We ran r2SCAN+rVV10 on the W/o-Hf0.5Zr0.5O2/W stack in short circuit ((001)-oriented Pca2_1 film, (110)-oriented metal) (8 cation planes thick, ordered alloy, bcc W strained to fit the film, abrupt single-domain model, polarization counted from cubic fluorite, with 1/2 F added for each outermost cation at its top interface, polarized away from the top interface) (remark: not checked against measurements) and found that its out-of-plane E-field in the film (negative if depolarizing) is 2.5 MV/cm. We ran r2SCAN with half a core hole on an O atom (of a hydroxyl; neighbours In at 2.18 Å (which has 5 O), In at 2.19 Å (5 O); H at 0.982 Å; 0.98 Å from the defect) at interstitial H (charge +1; as a hydroxyl; nearest metals In at 2.6 Å, In at 2.6 Å, In at 3.0 Å, In at 3.1 Å and In at 3.2 Å) in amorphous oxide with a metal composition of In:Ga:Zn = 10:1:1 (1 eV broadening, energy scale calibrated to ZnO's measured peak) (remark: such values missed their lab check; a learned potential made the glass; includes a lasting rearrangement of the glass) and found that its onset energy of the oxygen K-edge NEXAFS spectrum at the 0.25 Mb level is 532.83 eV, its O K-edge absorption centroid position in the 528–548 eV window is 539.78 eV, its 1st peak energy in O K-XANES (of 3 peaks) is 534.5 eV, its hν at the 2nd of 3 O K-edge absorption maxima is 537.1 eV and its oxygen K-edge NEXAFS peak position (3rd peak out of 3) is 539.7 eV. We ran PBEsol on (Al, H) co-doped rutile TiO2 (1 Ti-site Al and 1 interstitial H in 8 f.u.) (lowest arrangement found, (110) film at -2% biaxial strain, space group P1) (remark: not checked against measurements) and found that its calculated band-gap energy is 2.28 eV. We ran r2SCAN ΔSCF on r2SCAN+rVV10 geometries on a surface Si atom (bonded to 2 Si and 4 Ti, and to Si of the adsorbate; 0.1 Å below the adsorbate-free surface's top heavy atom) beside intact adsorbed SiF4 on clean (001)-oriented C54 TiSi2 surface (coverage 0.64 per nm²) (remark: its lab check passed, but had no case like this; the thin slab distorts; the surface is metastable, as it has a lower form; a bond of the surface opens) and found that its Si 2p3/2 core-level binding energy (CLBE, Fermi-level reference, aligned to one measured peak) is 99.11 eV, its EB(Si 2p3/2) − EB(substrate Si 2p3/2) is 0.13 eV, its Si 2p3/2 BE shift from the substrate line (initial-state part only) is 0.15 eV and its relaxation contribution to the Si 2p3/2 chemical shift with respect to the substrate peak is -0.02 eV. When P21/c Hf0.5Zr0.5O2 with 6.25% of the cations replaced by Lu and 6.25% by Ta (stress-free, one quasi-random Hf14Zr14Lu2Ta2O64 cell) is calculated with r2SCAN+rVV10, the mean Born effective charge on Lu atoms is 3.87 e, the mean Born effective charge on Hf atoms is 5.19 e, the mean Born effective charge on Zr atoms is 5.27 e, the mean Born effective charge on Ta atoms is 6.27 e and the mean Born effective charge on O atoms is -2.60 e. When BH2OC(CH3)(CHC(CH3)(O))* → acac* + BH2* on Ru(10-11) (acac: acetylacetonate) is calculated with optB88-vdW//rev-vdW-DF2 (remark: not checked against measurements), the ΔE_rxn (species adsorbed separately) is -0.20 eV. When As on In's site in zinc-blende InP (space group F-43m) (in its lowest form at each charge) is calculated with DD-r2SCAN, the relaxation volume of the defect with charge +2, electron chemical potential at the VBM is -4.9 Å³, the relaxation volume of the defect with charge +2, electron chemical potential at the CBM is 23.2 Å³, the dE_f/dε_∥ ((001) biaxial strain, tension positive, charge state +2, EF = E_VBM) is 20 meV/% and the rate of change of formation energy with axial tensile strain, stress applied along [110] only, charge +2, electron chemical potential at the valence band maximum is 10 meV/%. When the gas-phase reaction TiBr4 + NH3 → TiBr3(NH2) + HBr is calculated with PBE0-D3(BJ) (remark: not checked against measurements), the heat of reaction at 298 K (ΔH, negative if exothermic) is 65.2 kJ mol⁻¹ and the molar reaction entropy Δ_rS_m at 298 K and 1 bar is 32 J/(mol K). When gaseous NbH4 (name: niobium tetrahydride) is calculated with PBE0-D3(BJ)//ωB97X-D3(BJ) (remark: not checked against measurements), the ionisation energy (vertical) is 8.39 eV, the AIE (cation rearranges) is 7.61 eV, the EA (vertical) is 1.52 eV, the AEA is 1.74 eV and the vertical detachment energy of the anion is 1.85 eV. When an In atom (with a share of the trapped electrons; neighbours O at 2.22, 2.27, 2.29, 2.31, 2.35 and 2.44 Å; nearest metal Ga at 2.62 Å; 2.78 Å from the defect) at interstitial H (charge -1; as a hydroxyl; nearest metals Ga at 2.3 Å, Ga at 2.6 Å, Ga at 2.7 Å, In at 2.8 Å and Ga at 3.1 Å) in a-InGaO (In:Ga = 1:2) is calculated with LAK on r2SCAN geometries (remark: such values missed their lab check, which had only other elements; a learned potential made the glass; metals trap two of the electrons, and in HSE06 such forms are almost never as stable as charge +1; includes a lasting rearrangement of the glass), the ¹¹⁵In quadrupolar coupling constant C_Q is -277 MHz and the EFG asymmetry parameter η is 0.38. We ran ωB97X-D3(BJ) on the gas-phase reaction CH3CH2SH + Si(CH3)(OSiH3)3 → CH4 + Si(OSiH3)3(SCH2CH3) (second reactant: a molecular model of a methyl; surface modeled: a low-k organosilicate) and found that its entropy of the singlet transition state relative to the separated reactants at 298 K and 1 bar is -207.8 J/(mol K) and its zero-point vibrational energy contribution to the enthalpy of activation from separated reactants along the singlet path is 0.7 kJ mol⁻¹. We ran r²SCAN on an O atom (bonded to 3 Ga; 3.63 Å from the defect) at interstitial H (charge -1; as a hydroxyl; nearest metals Zn at 2.4 Å, In at 2.7 Å, In at 2.8 Å, Ga at 2.8 Å and Ga at 3.0 Å) in amorphous oxide with a metal composition of In:Ga:Zn = 1:3:2 (remark: such values missed their lab check; a learned potential made the glass; it may ionize in a larger cell; metals trap two of the electrons, and in HSE06 such forms are almost never as stable as charge +1) and found that its ¹⁷O quadrupolar coupling constant C_Q is 3.92 MHz and its EFG asymmetry parameter η is 0.17. We ran ωB97M-V//ωB97X-D3(BJ) on gaseous SnMe3(dmae) (name: (2-dimethylaminoethoxo)trimethyltin) and found that its N 2p weight in the hole orbital created by vertical ionization is 45 %, its C 2p weight in the hole orbital created by vertical ionization is 21 %, its H 1s weight in the hole orbital created by vertical ionization is 16 %, its O 2p weight in the hole orbital created by vertical ionization is 10 % and its hole-orbital RMS radius (vertical ionisation) is 2.3 angstrom. We ran HSE06 on r2SCAN geometries on an In atom (bonded to 6 O; 3.92 Å from the defect) at an O vacancy holding one H (charge -1; as H on metal; the missing O was bonded to 2 In and 2 Zn; nearest metals Ga at 1.6 Å, In at 1.6 Å, Zn at 2.1 Å, Ga at 3.2 Å and Zn at 3.4 Å) in amorphous In-Ga-Zn oxide (In:Ga:Zn = 3:1:1) (remark: such values missed their lab check, which had only other elements; a learned potential made the glass; it may ionize in a larger cell; metals trap two of the electrons, and in HSE06 such forms are almost never as stable as charge +1) and found that its ¹¹⁵In quadrupolar coupling constant C_Q is 164 MHz. When HCHO_ads on rhodium (111) is calculated with r2SCAN+rVV10//rev-vdW-DF2 (remark: the same calculation in rev-vdW-DF2 missed its lab check; the slab's lower magnetic state isn't used), the E_ads (negative if bound) is -1.40 eV and the E_form (ref. CH4(g), H2O(g), H2(g)) is 1.21 eV. We ran transition-state theory on rev-vdW-DF2//r2SCAN+rVV10 on the reaction Si3H8(g) → Si3H7* + H* (dissociative adsorption) at the two atoms of one dimer (bare Si and bare Si) on (2×1)-reconstructed Si(001) slab with the remaining surface sites capped by H atoms (2.36 nm² cell) (remark: r2SCAN+rVV10 missed its lab check on barriers) and found that its log10 of the pseudo-first-order rate constant (s⁻¹) for reaction of a free site with the gas at 1 Torr and 400 °C is 3.3, its log10 of the pseudo-first-order rate constant (s⁻¹) for reaction of a free site with the gas at 1 Torr and 600 °C is 2.5, its log10 of the pseudo-first-order rate constant (s⁻¹) for reaction of a free site with the gas at 1 Torr and 800 °C is 2.1, its log10 of the pseudo-first-order rate constant (s⁻¹) for reaction of a free site with the gas at 1 Torr and 1000 °C is 1.9, its log10 of the rate constant (s⁻¹) for reaction from the adsorbed state at 400 °C is 11.3 and its log10 of the rate constant (s⁻¹) for reaction from the adsorbed state at 600 °C is 11.5. We ran PBE0-D3(BJ)/SMD//B3LYP-D4 with 12 explicit outer waters on the reaction of [WO2(OH)2(H2O)2] with C3H6O3 in water to give [WO(C3H4O3)(OH)2(H2O)] and 2 H2O (ligand, in any protonation state: L-lactate) (remark: not checked against measurements, and ωB97M-V/SMD's mean absolute error on binding constants is 1.8 log units) and found that its log10(Keq) at T = 25 °C is 4.5. When polar orthorhombic (Pca21) ZrO2 ((111) film at -1% biaxial strain) is calculated with LDA (remark: not checked against measurements), the unit-cell dimension a is 5.191 angstrom, the b-axis lattice parameter is 4.998 angstrom and the c-axis lattice constant is 5.014 angstrom. We ran HSE06 on r2SCAN geometries on an O atom (bonded to 2 Ga and 1 Zn; 2.90 Å from the defect) at an O vacancy (charge 0; the missing O was bonded to 2 In and 1 Ga; nearest metals In at 1.0 Å, In at 2.2 Å, Ga at 2.9 Å, Ga at 3.4 Å and Zn at 3.7 Å) in amorphous InGaZnO4 (cooled at 270 K/ps) (remark: such values missed their lab check; a learned potential made the glass; the structure isn't a minimum in HSE06) and found that its ¹⁷O quadrupolar coupling constant C_Q is 4.07 MHz. When a Si dangling bond (backed by two N and one O) with P in place of the Si near the interface of Si4O5N2 on Si(001) (4.1 Å into the amorphous Si4O5N2 from interface 1) is calculated with HISS (remark: one site in one model; includes a wider rearrangement of the stack; not checked against measurements), the passivation reaction energy (negative if exothermic) exchanging atoms with black P and Si (Fermi level at mid-gap of Si) is 0.57 eV. We ran PBEsol on HSE06 geometries on substitutional oxygen on the carbon site next to a vacant carbon site in 4H-SiC (4H polytype, charge -1, spin 1/2, on the hexagonal site of C and the quasi-cubic site of C, about Cs symmetry, nucleus: Si with 2 C at 2.19 to 2.20 Å and 3 Si at 2.30 to 2.42 Å, with the most spin) (remark: the isotropic part lacks core polarization) and found that its ²⁹Si Fermi contact term is -609 MHz and its ²⁹Si dipolar hyperfine coupling T (A∥ = a_iso + 2T) is -3.68 MHz. We ran harmonic transition-state theory on RPBE//rev-vdW-DF2 on cyclo[CCCH2CH2CH(O)CHCH2CH2](ads) + O(ads) → cyclo[CCCH2CH2CCH(O)CH2CH2](ads) + OH(ads) on Ir(211) (remark: a lower path, on which other bonds change too, may exist; a much lower path may exist) and found that its log10 of the site-normalized forward rate constant in s⁻¹ at unit coverages, 200 °C is -11.5, its log10 of the site-normalized forward rate constant in s⁻¹ at unit coverages, 300 °C is -7.2, its log10 of the site-normalized forward rate constant in s⁻¹ at unit coverages, 400 °C is -4.1 and its base-10 logarithm of the per-site reverse rate constant in s⁻¹ at 300 °C and unit coverages is -1.1. We ran LDA on rescaled PBEsol geometries on the close-packed B-type step (triangular microfacet) on the (111) surface of Al (space group Fm-3m, no. 225) (unreconstructed, one layer high, from the vicinal (331) surface with terraces 5.7 Å wide) (remark: rough, as it depends on the slab's thickness; such dipoles came out smaller than the few measured ones) and found that its step dipole moment per repeat unit (positive when it reduces the work function) is 0.016 D. When an ordered monolayer of the carboxylic acid C5H10O2 (R-COOH → RCOO* + ½ H2, R = butyl) on bare Cu(111) is calculated with r2SCAN+rVV10 on rev-vdW-DF2 geometries (remark: this kind of calculation missed its lab check), the coverage Γ of lowest E per molecule (tested at 3.64, 4.55 and 5.21) is 3.64 molecules/nm².